Simulation summary

regular C-C bond with added F near the interface of SiO2 on the polar faces of 4H-SiC (model 4), in the 4H-SiC, 1.1 Å away from interface 1 with SiO2, Si face (0001)
functional: HSE
remark: one site in one model; the passivant doesn't stay bonded at the defect; the defect moves or rebonds away from this site; this method missed its lab check
isotropic C-13 hyperfine coupling of the atom with the most spin at charge state 0: 178.1 MHz